Calculated properties

(0001) Cu₈Ag surface in R3̄, 12.5 Å film
functional: HSE06
work function: 4.52 eV

Sc₄SbS₃ in P6₃/mmc, Pb replacing Sb, 1 in 6
functional: r2SCAN
substitutional energy: 1.34 eV

(112̄0) Ni₂PtSi₃ surface in R3m, 7.4 Å film
functional: r2SCAN
remark: doubtful: the cells may differ in a second way, such as a distortion that only some of them made, so their differences needn't come from the stated change
geometric slab thickness excluding atomic radii: 6.549 Å

rhombohedral vanadium sesquioxide, Cd replacing vanadium, 1 in 16
functional: PBEsol
remark: doubtful
near-Fermi-level density of states (DOS, window half-width ≈ 0.4 eV): 0.662 states/eV per atom
spin polarization ratio near the Fermi energy: 27.38 %
net μ_spin per cell: 9.765 μB
maximum local spin moment: 1.224 μB